According to r2SCAN, Hg2Li3Mg (#164) has a width of hyperbolic range of 0.00 eV and a mean interband ε2 from 800 to 2500 nm of 36.
According to r2SCAN, Cu4Ga4La3 (#71) has a width of hyperbolic range of 0.00 eV and a mean interband ε2 from 800 to 2500 nm of 37.
At the r2SCAN level, Sn2YZn2 (#63) shows a width of hyperbolic range of 0.00 eV and a mean interband ε2 from 800 to 2500 nm of 49.
At the r2SCAN level, Mo8NbW2 (#12) shows a width of hyperbolic range of 0.00 eV and a mean interband ε2 from 800 to 2500 nm of 25.